Computed values

RPBE//rev-vdW-DF2 predicts that the reaction CH3CH2CH2* → CH3CHCH2* + H* on Si-terminated MnP-type RhSi(011) (axes b < a < c) (remark: not checked against measurements) has a reaction energy (each species adsorbed separately) of 0.66 eV. r2SCAN predicts that Cl substituting for Si at the coincidence interface of tetragonal MoSi2(110) with Ta-terminated WC-type TaN(0001) (one solute atom per 0.71 nm², matched at 4:9 surface cells, rotated by 0.1°, TaN strained by 2.8% and 2.5%) (remark: not checked against measurements; an idealized interface, with no sites tried inside the TaN; the host has moments that may be an artifact; the conductor would break within itself first) has a free-surface segregation energy from a substitutional site in bulk MoSi2 (negative if bound) (solute on the TaN fracture surface) of -6.62 eV.